According to r2SCAN molecular dynamics, one impact of a neutral 25 eV Ar atom on pristine Si(100) in the p(2×2) asymmetric-dimer structure (incident along the normal, on a line that passes 1.79 Å from Si at the top and 0.84 Å from Si 1.4 Å below the top, slab at 0 K, at the moment of the greatest force on the projectile) (remark: one trajectory, not a mean) has a force on the incident particle of 17.8 eV/Å, a distance between the projectile and the nearest Si atom of 1.75 Å, a depth of the projectile relative to the highest host atom (positive below, negative above) of 0.26 Å and a projectile kinetic energy of 12.90 eV.